crystal; case; functional; remark; result
the aqueous cleavage of the Si-N bond of SiF3-NHSiH3 (a cluster model of silicon nitride) by water (helped by H2SO4); 3 further explicit waters, etchant at 1 mol/L, its parts already together, associative path; PBE0-D3(BJ)/SMD//B3LYP-D4; "this method missed its lab check; in ωB97M-V/SMD it lies below a neighboring minimum, so is no barrier from that side"; ΔG‡ of TS4 measured from the separated reactants at 25 °C (step with 2 H transfers) -11.1 kJ/mol
aqueous-phase reaction of HF, aided by H3O⁺, with the silicon nitride model compound Si(NH2)3-NHSiF3 to break the Si–N bond; 3 further explicit waters, etchant at 1 mol/L, its parts already together, associative path; ωB97M-V/C-PCM//B3LYP-D4; this method missed its lab check; "relative Gibbs energy of TS4 (Si-F bond forming, 25 °C, separated reactants = 0) -55.3 kJ/mol; ΔG_IM4 relative to the sum of the isolated reactants (adduct, T = 25 °C) -174.7 kJ/mol; ΔG‡ of TS5 measured from the separated reactants (2 H transfers, 25 °C) -80.9 kJ/mol; ΔG of the fifth intermediate (adduct) vs. separated reactants at 25 °C -96.0 kJ/mol; Gibbs energy of the sixth activated complex (Si-N cleavage) minus the summed Gibbs energies of the isolated reactants at 25 °C -98.3 kJ/mol; Gibbs free energy change from the separated reactants to the product complex at 25 °C -192.0 kJ/mol"
the aqueous cleavage of the Si-O bond of SiF3-OSi(OH)2F (a cluster model of SiO2) by HF; 3 further explicit waters, etchant at 1 mol/L, associative path; PBE0-D3(BJ)/SMD//B3LYP-D4; this method missed its lab check; "ΔG_TS4 relative to the sum of the isolated reactants (Si-O scission, T = 25 °C) 17.4 kJ/mol; Gibbs free energy change from the separated reactants to the product complex at 25 °C 7.5 kJ/mol"
hydrolytic Si–N scission mediated by aqueous HF in a Si(NH2)2(OH)-NHSiH3 cluster representing silicon nitride; 3 further explicit waters, etchant at 1 mol/L, associative path; PBE0-D3(BJ)/SMD//B3LYP-D4; this method missed its lab check; "ΔG_TS4 relative to the sum of the isolated reactants (Si-N scission, T = 25 °C) -8.5 kJ/mol; Gibbs free energy change from the separated reactants to the product complex at 25 °C -73.5 kJ/mol"
the aqueous cleavage of the Si-O bond of Si(OH)2F-OSiH3 (a cluster model of SiO2) by acid hydrolysis with H3O⁺; 4 further explicit waters, etchant at 1 mol/L, associative path; PBE0-D3(BJ)/SMD//B3LYP-D4; "this method missed its lab check; probably too high, as the hydronium must stay beside the bond"; "ΔG_TS4 relative to the sum of the isolated reactants (Si-O scission, T = 25 °C) 67.1 kJ/mol; Gibbs free energy change from the separated reactants to the product complex at 25 °C 37.2 kJ/mol"
aqueous-phase reaction of H3PO4, aided by H3O⁺, with the silicon nitride model compound Si(NH2)2F-NHSiH3 to break the Si–N bond; 3 further explicit waters, etchant at 1 mol/L, its parts already together, associative path; ωB97M-V/SMD//B3LYP-D4; this method missed its lab check; "Gibbs free energy of the fourth transition state (H transfer) relative to the separated reactants at 25 °C -83.3 kJ/mol; ΔG_IM4 relative to the sum of the isolated reactants (adduct, T = 25 °C) -117.6 kJ/mol; ΔG of the fifth intermediate (adduct) vs. separated reactants at 25 °C -134.6 kJ/mol; Gibbs energy of the sixth activated complex (Si-N cleavage) minus the summed Gibbs energies of the isolated reactants at 25 °C -88.9 kJ/mol; Gibbs free energy change from the separated reactants to the product complex at 25 °C -129.8 kJ/mol"
aqueous-phase silicon–oxygen bond scission by HF in silicon oxynitride modeled as the SiF3-OSi(NH2)3 cluster; 3 further explicit waters, etchant at 1 mol/L, associative path; PBE0-D3(BJ)/SMD//B3LYP-D4; this method missed its lab check; "Gibbs free energy of the fourth transition state (H transfer) relative to the separated reactants at 25 °C -6.8 kJ/mol; ΔG_IM4 relative to the sum of the isolated reactants (adduct, T = 25 °C) -10.8 kJ/mol; Gibbs free energy of the fifth transition state (Si–O bond cleavage) relative to the separated reactants at 25 °C -9.3 kJ/mol; Gibbs free energy change from the separated reactants to the product complex at 25 °C -38.2 kJ/mol"
the aqueous cleavage of the Sb-O bond of Sb(OH)2-OSb(OH)2 (a cluster model of the native oxide of a III-V compound of Sb) by acid hydrolysis with H3O⁺; 3 further explicit waters, etchant at 1 mol/L, associative path; ωB97M-V/SMD//B3LYP-D4; "this method missed its lab check; no saddle was found, so a constrained structure stands in for it; in ωB97M-V/SMD it lies below a neighboring minimum, so is no barrier from that side; probably too high, as the hydronium must stay beside the bond"; ΔG_TS4 relative to the sum of the isolated reactants (Sb-O scission, T = 25 °C) 24.5 kJ/mol
hydrolytic Si–N scission mediated by aqueous H3PO4 in a SiF3-NHSiH3 cluster representing silicon nitride; 3 further explicit waters, etchant at 1 mol/L, associative path; LC-ωPBE-D3(BJ)/SMD//B3LYP-D4; "this method missed its lab check; in ωB97M-V/SMD it lies below a neighboring minimum, so is no barrier from that side"; Gibbs free energy of the fourth transition state (H transfer) relative to the separated reactants at 25 °C -40.7 kJ/mol
aqueous-phase silicon–nitrogen bond cleavage by H3PO4 in hydrogen-rich nitride or polysilazane modeled as the SiH(NH2)2–NHSiH3 cluster; 3 further explicit waters, etchant at 1 mol/L, associative path; PBE0-D3(BJ)/SMD//B3LYP-D4; "this method missed its lab check; in ωB97M-V/SMD it lies below a neighboring minimum, so is no barrier from that side"; Gibbs free energy of the fourth transition state (H transfer) relative to the separated reactants at 25 °C -57.6 kJ/mol
Si-N bond breaking by OH⁻(aq) in SiCN modeled as a Si(NH2)3-N(CH3)SiH3 cluster; 3 further explicit waters, etchant at 1 mol/L, associative path; r²SCAN-D4/SMD//B3LYP-D4; this method missed its lab check; "Gibbs energy of the fourth transition state relative to the separated reactants (Si-N breaks and 2 H transfers, 25 °C) 49.3 kJ/mol; Gibbs free energy change from the separated reactants to the product complex at 25 °C -34.5 kJ/mol"
Si-Ge bond breaking by HF2⁻(aq) in SiGe modeled as a SiH2(GeH3)-GeH3 cluster; 3 further explicit waters, etchant at 1 mol/L, associative path; r²SCAN-D4/SMD//B3LYP-D4; this method missed its lab check; "ΔG‡ of TS4 measured from the separated reactants at 25 °C (step with 2 H transfers) 71.0 kJ/mol; Gibbs free energy change from the separated reactants to the product complex at 25 °C -38.3 kJ/mol"
reaction of the SiGe model cluster SiH2(GeH3)-GeH3 with HF2⁻ and NH4⁺ in water that breaks the Si–Ge bond; 3 further explicit waters, etchant at 1 mol/L, its parts already together, associative path; ωB97M-V/SMD//B3LYP-D4; "this method missed its lab check; in ωB97M-V/SMD it lies below a neighboring minimum, so is no barrier from that side"; Gibbs free energy of the fourth transition state (H transfer) relative to the separated reactants at 25 °C 73.6 kJ/mol
Si–N bond-breaking reaction between HF2⁻ and a cluster mimicking silicon nitride (SiF3-NHSi(OH)3) under aqueous conditions; 3 further explicit waters, etchant at 1 mol/L, associative path; r²SCAN-D4/SMD//B3LYP-D4; this method missed its lab check; "G_rel of TS4 (Si-N scission, H transfer, T = 25 °C, isolated reactants as zero) -46.7 kJ/mol; Gibbs free energy change from the separated reactants to the product complex at 25 °C -100.2 kJ/mol"
the aqueous cleavage of the Si-N bond of Si(NHSiH3)(NH2)2-NH2 (a cluster model of silicon nitride) by water; 3 further explicit waters, in pure water, associative path; PBE0-D3(BJ)/SMD//B3LYP-D4; this method missed its lab check; "ΔG_TS4 relative to the sum of the isolated reactants (Si-N scission, T = 25 °C) -7.2 kJ/mol; Gibbs free energy change from the separated reactants to the product complex at 25 °C -53.0 kJ/mol"
HF-induced splitting of Si(CH3)(NH2)2-NHSiH3 (SiCN model cluster) at its Si–N bond with H3O⁺ as co-reactant under aqueous conditions; 3 further explicit waters, etchant at 1 mol/L, its parts already together, associative path; PBE0-D3(BJ)/SMD//B3LYP-D4; "this method missed its lab check; no saddle was found, so a constrained structure stands in for it"; ΔG_TS4 relative to the sum of the isolated reactants (Si-N scission, T = 25 °C) -63.5 kJ/mol
Mo–O bond breaking mediated by two HF in the MoO3 model compound MoO2(OH)-OMoO2OH in water; 3 further explicit waters, etchant at 1 mol/L, its parts already together, a path on which the metal first binds the new group; PBE0-D3(BJ)/SMD//B3LYP-D4; "this method missed its lab check; in ωB97M-V/SMD it lies below a neighboring minimum, so is no barrier from that side; includes the metal's uptake of water; the metal may hold too few waters; forms with a further bridge, which can be much lower, were left out"; ΔG_TS4 relative to the sum of the isolated reactants (Mo-O scission, T = 25 °C) 13.8 kJ/mol
aqueous-phase Si–O bond cleavage by H2O, aided by H3PO4, in the SiO_xN_y model cluster Si(NH2)2(OH)-OSiH3; 3 further explicit waters, etchant at 1 mol/L, associative path; LC-ωPBE-D3(BJ)/SMD//B3LYP-D4; "this method missed its lab check; in ωB97M-V/SMD it lies below a neighboring minimum, so is no barrier from that side"; "Gibbs free energy of the fourth transition state (H transfer) relative to the separated reactants at 25 °C -63.5 kJ/mol; Gibbs energy of the seventh transition state relative to the separated reactants (H transfer, 25 °C) -39.0 kJ/mol; Gibbs energy of the eighth transition state relative to the separated reactants (H transfer, 25 °C) -32.6 kJ/mol"
the aqueous cleavage of the Si-N bond of Si(OH)3-N(SiH3)2 (a cluster model of silicon nitride) by two HF; 3 further explicit waters, etchant at 1 mol/L, its parts already together, associative path; r²SCAN-D4/SMD//B3LYP-D4; this method missed its lab check; "Gibbs energy of the fourth transition state relative to the separated reactants (Si-N breaks and 2 H transfers, 25 °C) 37.0 kJ/mol; Gibbs free energy change from the separated reactants to the product complex at 25 °C -28.4 kJ/mol"
aqueous cleavage of the Si-N bond of Si(NH2)3-NHSiH3 (a cluster model of silicon nitride) by acetic acid; 3 further explicit waters, etchant at 1 mol/L, associative path; LC-ωPBE-D3(BJ)/SMD//B3LYP-D4; "this method missed its lab check; in ωB97M-V/SMD it lies below a neighboring minimum, so is no barrier from that side"; "Gibbs free energy of the fourth transition state (H transfer) relative to the separated reactants at 25 °C 15.1 kJ/mol; TS5 Gibbs free energy w.r.t. reactants at infinite separation (H transfer, 25 °C) 19.1 kJ/mol"
SiF3-NHSiH3 + H2O reaction in aqueous solution (Si–N cleavage, silicon nitride cluster model); 3 further explicit waters, in pure water, associative path; DLPNO-CCSD(T)/CBS//B3LYP-D4 plus ωB97M-V/SMD solvation; "this method missed its lab check; no saddle was found, so a constrained structure stands in for it"; ΔG_TS4 relative to the sum of the isolated reactants (Si-N scission, T = 25 °C) -0.1 kJ/mol
aqueous-phase scission of the silicon–oxygen bond in SiF3-OSiH3 (a molecular model for SiO2) by HF; 3 further explicit waters, etchant at 1 mol/L, associative path; DLPNO-CCSD(T)/CBS//B3LYP-D4 plus ωB97M-V/SMD solvation; this method missed its lab check; "G_rel of TS4 (Si-O scission, H transfer, T = 25 °C, isolated reactants as zero) 38.1 kJ/mol; Gibbs free energy change from the separated reactants to the product complex at 25 °C 5.6 kJ/mol"
rupture of the Si–N bond of Si(NH2)2F-NHSiH3 (a model cluster for silicon nitride) by a water molecule with the aid of ethane-1,2-diamine in aqueous solution; 3 further explicit waters, etchant at 1 mol/L, associative path; r²SCAN-D4/SMD//B3LYP-D4; "this method missed its lab check; in ωB97M-V/SMD it lies below a neighboring minimum, so is no barrier from that side"; ΔG_TS4 relative to the sum of the isolated reactants (Si-N scission, T = 25 °C) 11.9 kJ/mol
the aqueous cleavage of the Ge-N bond of Ge(OH)3-NHGe(OH)3 (a cluster model of the oxidised surface of a nitride of Ge) by OH⁻; 3 further explicit waters, etchant at 1 mol/L, associative path; r²SCAN-D4/SMD//B3LYP-D4; "this method missed its lab check; in ωB97M-V/SMD it lies below a neighboring minimum, so is no barrier from that side"; ΔG_TS4 relative to the sum of the isolated reactants (Ge-N scission, T = 25 °C) -18.2 kJ/mol